{"compound": "Si–Si bond scission in SiH₂(OH)-SiH₃ (Si cluster model) by aqueous F⁻ in the presence of NH₄⁺", "system": "3 extra explicit H2O, [preassociated etchant] = 1 M, associative mechanism", "method": "ωB97M-V/SMD//B3LYP-D4", "remark": "this method missed its lab check", "electronic energy of the post-reaction complex with respect to the separated reactants [kJ mol⁻¹]": -126.8}
{"compound": "gas-phase dissociative electron attachment e⁻ + SeH(NHtBu) → SeH + NHtBu⁻", "method": "B2GP-PLYP-D3(BJ)//ωB97X-D3(BJ)", "remark": "not checked against measurements", "thermochemical onset at 0 K [eV]": 1.49}
{"compound": "TaSi₂", "space_group": "P6₂22, hexagonal", "system": "N interstitial migration, direction of maximum diffusivity, lying in (001), in 1 bar NH₃ + 1 bar H₂, extrapolated from the dilute limit ignoring compound formation", "method": "r²SCAN+rVV10 + harmonic transition-state theory on rescaled r²SCAN geometries and vibrations", "remark": "not checked against measurements; a lower path may have been missed", "log10 permeability in atoms/(m·s) at 100 °C": -21.5, "log10 permeability in atoms/(m·s) at 400 °C": -1.5, "log10 permeability in atoms/(m·s) at 800 °C": 8.0}
{"compound": "Sr/Zr co-substituted wurtzite GaN with cation-site fractions of 8.33% Sr and 8.33% Zr", "system": "fully relaxed Ga₄₀Sr₄Zr₄N₄₈ supercell, one special quasi-random structure", "method": "DFT (LDA)", "remark": "not checked against measurements", "longitudinal bulk acoustic wave velocity along the c axis, open circuit [km s⁻¹]": 7.09}
{"compound": "β-Si₃N₄(0001) with surface densities of 6.0 nm⁻² for NH₂ and 6.0 nm⁻² for NH", "system": "band of the Ru-N stretch of NH bonded to Ru and Si (mixed with the skeletal bend at Si bonded to four N; one mode per cell) at the reacting site after the step N-H* + Ru(EtCp)(dmpd) → N-Ru(EtCp)* + Hdmpd (dmpd = 2,4-dimethylpentadienyl), A_cell = 1.5 nm²", "method": "r²SCAN+rVV10", "remark": "the product may have lower forms; less sure, as it couples to atoms that were held", "share of the assigned vibration in the band [%]": 42}
{"compound": "a-InGaO (In:Ga = 1:1)", "system": "O atom (bonded to 2 In and 1 Ga; 3.20 Å from the defect) at an O vacancy holding one H (charge +1; as H on metal; the missing O was bonded to 1 In and 2 Ga; nearest metals Ga at 1.9 Å, Ga at 1.9 Å, In at 2.4 Å, In at 3.4 Å and Ga at 3.5 Å)", "method": "DFT-r2SCAN", "remark": "not checked against measurements; a learned potential made the glass; without the cell's charged background, about 0.2 eV higher per unit of positive charge; with the core hole its sign may differ", "initial-state chemical shift of the O 1s binding energy from its mean in the defect-free film [eV]": 0.21, "initial-state O 1s core-level binding energy shift relative to the same atom in the defect-free structure [eV]": 0.34}
{"compound": "RhCl(CO)2 adsorbed on Si-terminated MnP-type RhSi(011) (axes b < a < c) precovered with 3.8 N(CH3)2 per nm²", "system": "lateral cell area: 1.58 nm²", "method": "rev-vdW-DF2", "remark": "this method missed its lab check on clean surfaces; it may split as it lands", "adsorption energy relative to that on the clean surface (positive = destabilized) [eV]": 0.19}
{"compound": "monoclinic ZrO₂", "space_group": "P2₁/c, monoclinic", "system": "pair made of N at the O position and F at the O position, charge +1, spin 1/2, on the O site with 3 Zr at a mean 2.09 Å and the O site with 3 Zr at a mean 2.09 Å, about C1 symmetry, nucleus: F with 3 Zr at 2.17 to 2.35 Å, part of the defect, 2.6 Å from the atom with the most spin", "method": "DD-PBE0 on HSE06 geometries", "remark": "this charge is never the stable one", "a_iso(¹⁹F) [MHz]": -7.25, "¹⁹F axial hyperfine parameter (A∥ − a_iso)/2 [MHz]": -2.62, "integrated spin magnetization in the atom's Voronoi volume [electrons]": 0.000}
{"compound": "amorphous Ga-Zn oxide (Ga:Zn = 1:1)", "system": "O atom (bonded to 1 Ga and 2 Zn at 1.82 to 1.91 Å) (the lower in coupling of 2 such), defect-free, quenched sample 7", "method": "HSE06 on r²SCAN geometries", "remark": "such values missed their lab check; a learned potential made the glass; the sign means little, as η is near 1", "NQCC C_Q for ¹⁷O [MHz]": -5.28}
{"compound": "one boron atom introduced into the amorphous TiN structure", "system": "in one cell, at the highest saddle of the easiest endless path, with nearby atoms N 1.43, Ti 2.33, Ti 2.36, Ti 2.38, Ti 2.38, Ti 2.76, Ti 2.84 Å away, without zero-point energy", "method": "DFT-r2SCAN", "remark": "not checked against measurements; an unconverged hop may be higher; for H in metallic glasses such barriers are mostly above the measured ones; a learned potential made the glass", "E_a,P per atom (α-rhombohedral B as reference) [eV]": 2.14}
{"compound": "missing O atom with N added, near the boundary of amorphous Al₂O₃ on amorphous InGaZnO₄", "system": "z = 6.4 Å into amorphous InGaZnO₄, with z = 0 at interface 1", "method": "DFT-r2SCAN", "remark": "one site in one model; shallow levels aren't counted; the passivant doesn't stay bonded at the defect; the defect moves or rebonds away from this site; includes a wider rearrangement of the stack; a more oxidized form may be more stable; its depth differs with its charge", "stable charge state at the a-InGaZnO₄ VBM [e]": 5}
{"compound": "the aqueous cleavage of the Y-O bond of YCl2(H2O)-OY(OH)2(H2O) (a cluster model of Y2O3) by F⁻", "system": "3 further explicit waters, etchant at 1 mol/L, a path on which the metal first binds the new group", "method": "LC-ωPBE-D3(BJ)/SMD//B3LYP-D4", "remark": "this method missed its lab check; the metal has fewer neighbors than in many solids, so may react far more easily than its film; the metal may hold too few waters; ωB97M-V's barriers on metals are below measured ones; forms with a further bridge, which can be much lower, were left out", "base-10 logarithm of the per-bond Eyring rate in s⁻¹ at 25 °C and an etchant concentration of 1 mol L⁻¹": 3.9}
{"compound": "the reaction Al(iPr-amd)Cl* → AlCl* + iPr-amd* on Al/Cu-terminated η2-CuAl(001) (axes b < c < a)", "system": "iPr-amd: N,N'-diisopropylacetamidinate", "method": "rev-vdW-DF2", "remark": "DFT didn't follow the whole path", "Al-N bond length in the transition state (breaking bond) [angstrom]": 2.04, "absolute value of the transition-state imaginary frequency, frozen slab [cm⁻¹]": 71, "transition-state net Bader charge of the adsorbate [e]": -0.19, "ΔZPE‡ (forward) [eV]": 0.01}
{"compound": "lanthanum segregated at the Cu(111)∥Ru(0001) coincidence interface", "system": "substitution at the most compressed Cu site, one solute atom every 0.72 nm², surface cells coinciding 13:12, rotation angle 16.1°, Ru strained -2.7%/-2.7%", "method": "DFT-r2SCAN", "remark": "not checked against measurements; an idealized interface, with no sites tried inside the Ru", "segregation energy from substitutional solution in bulk copper (negative when the solute is bound) [eV]": 0.15}
{"compound": "six-coordinated surface site of GaF₃(011̄2)", "system": "reaction Ga(Me2amd)3* → Ga vacancy + Ga(Me2amd)3(g) (Me2amd = N,N'-dimethylacetamidinate) at a top Ga atom (originally bonded to 6 F), A = 2.01 nm² per surface cell", "method": "r²SCAN+rVV10", "remark": "not checked against measurements; a state may be metastable", "desorption energy (E_des) of the etch product [eV]": 4.85}
{"compound": "Ta₅N₆", "space_group": "P6₃/mcm, hexagonal", "system": "Ru interstitial migration", "method": "DFT-r2SCAN", "remark": "not checked against measurements; the ideal crystal is unstable in this method; a lower path may be missing; may be a little too low, as the path may rely on the cell's periodic images", "E_m in the (001) plane [eV]": 3.24, "upper-bound activation energy for migration in three dimensions [eV]": 4.67, "highest saddle-point energy along the Ru diffusion path relative to bulk Ru [eV]": 7.49}